formula & space group & case & method & remark & result \\
\hline
neutral B atom interacting with a neutral Sr atom in vacuum & - & lowest state found, impact parameter b = 0, vs. E$_{cm}$ & scalar-relativistic ωB97M-V & not checked against measurements & distance of closest approach (at 1000 eV) 0.372 Å; distance of closest approach (at 3000 eV) 0.2243 Å \\
neutral Hg atom interacting with a neutral Pb atom in vacuum & - & lowest-lying state found, measured from the free-atom dissociation limit & scalar-relativistic MP2 & not checked against measurements; lacks spin-orbit coupling, which matters here & interaction energy (2 Å apart) 4.978 eV; interaction energy (2.2 Å apart) 1.564 eV; interaction energy (2.4 Å apart) 0.185 eV; interaction energy (2.6 Å apart) -0.322 eV; interaction energy (2.8 Å apart) -0.461 eV \\
Al-N bond-breaking step in wet etching by aqueous HF$_{2}$⁻ (with AlN in alkali modeled as the [Al(OH)$_{3}$-NH$_{2}$]⁻ cluster) & - & pathway with the entering group first bound to the metal, at 1 M etchant with 3 more explicit waters & DLPNO-CCSD(T)/CBS//B3LYP-D4 plus ωB97M-V/SMD solvation & this method missed its lab check; continuum solvation is poor at so high a charge; includes the metal's uptake of water; the metal may hold too few waters & Gibbs energy of the reactant complex relative to the separated reactants (25 °C) -24.9 kJ/mol; Gibbs energy of the first transition state relative to the separated reactants (Al-F forms, 25 °C) -10.2 kJ/mol; Gibbs energy of the intermediate relative to the separated reactants (with the bond whole and a new group other than water on the metal, 25 °C) -70.4 kJ/mol; Gibbs energy of the second transition state relative to the separated reactants (Al-N breaks, 25 °C) -64.6 kJ/mol; Gibbs energy of the product complex relative to the separated reactants (25 °C) -76.1 kJ/mol \\
diamond cubic silicon & - & Ta$_{\mathrm{i}}$, charge +2, spin 3/2, about Td symmetry, nucleus: Si with 4 Si at 2.35 to 2.44 Å and 1 Ta at 2.79 Å, 2.79 Å from the atom with the most spin, mean of 6 alike & r2SCAN on HSE06 geometries & sensitive to the k-mesh & net spin on the atom (in its Voronoi cell) 0.137 electrons \\
neutral Ag atom interacting with a neutral Hg atom in vacuum & - & most stable electronic state found & scalar-relativistic r2SCAN & - & highest occupied orbital energy (1.5 Å apart) -3.69 eV; highest occupied orbital energy (1.6 Å apart) -3.84 eV; highest occupied orbital energy (1.8 Å apart) -4.03 eV; highest occupied orbital energy (2 Å apart) -4.17 eV; highest occupied orbital energy (2.2 Å apart) -4.27 eV; highest occupied orbital energy (2.4 Å apart) -4.36 eV \\
AlI3 adsorbed on Al/Co-terminated CoAl(110) & - & - & rev-vdW-DF2 & an adsorbate has partly split & shortest bond from adsorbate Al to surface Co 2.35 Å; shortest bond from adsorbate Al to surface Al 2.82 Å; shortest bond from adsorbate I to surface Co 2.54 Å; shortest bond from adsorbate I to surface Al 3.06 Å; longest Al-I bond length within the adsorbate 3.16 Å \\
substrate-free Hf$_{0.5}$Zr$_{0.5}$O$_{2}$ film 8 cation layers thick, cut parallel to the (011) plane of the monoclinic P21/c crystal & - & ordering: alternating Hf/Zr planes, surface substitution: O → 2 F, substitutions per face per cell: 1, cell area: 38 Å² & one-shot HSE06 on r2SCAN+rVV10 orbitals and geometries & not checked against measurements; the k-mesh can miss a band edge & electron affinity (from the bulk band edge, face with the higher vacuum level) 3.55 eV; electron affinity (from the bulk band edge, face with the lower vacuum level) 3.52 eV \\
cubic ordered In$_{0.75}$Al$_{0.25}$As & P$\bar{4}$3m, No. 215 & Ru$_{\mathrm{i}}$, ordered phase of the alloy & HSE & a lower state may be missing; this method missed its lab check & lowest stable charge 0.00 e \\
gaseous Te(SMe)2 & - & name: bis(methanethiolato)tellurium & r2SCAN-D4//ωB97X-D3(BJ) & not checked against measurements & vertical ionization energy 8.00 eV; adiabatic ionization energy 7.68 eV; adiabatic electron affinity 1.22 eV; anion vertical detachment energy 2.18 eV \\
H/Si(001)-(2×1), H-covered everywhere but the reaction site & - & reaction SiH2Cl2(g) → SiH2Cl* + Cl* (dissociative adsorption) at the two atoms of one dimer (bare Ge and bare Ge), surface cell area 2.36 nm² & r2SCAN+rVV10 & not checked against measurements & adsorption energy before reaction (negative if bound) -0.41 eV; reaction energy (from the separated reactants to the product) -1.68 eV \\
hexafluorobutadiene adsorbed on amorphous SiO2 with 4.1 OH per nm² & - & associative (non-dissociative) adsorption at 0.69 nm⁻² & rev-vdW-DF2//r2SCAN+rVV10 & the same calculation in r2SCAN+rVV10 missed its lab check; one small patch, and a learned potential made the glass; the surface is metastable, as it has a lower form & adsorption energy (negative if bound) -0.61 eV \\
H-transfer step from adsorbed CH$_{3}$C(C)CH$_{3}$ to the Mo(110) surface, CH$_{3}$C(C)CH$_{3}$* → CH$_{3}$C(C)CH$_{2}$* + H* & - & - & RPBE//rev-vdW-DF2 & - & activation barrier from the adsorbed reactant 0.57 eV \\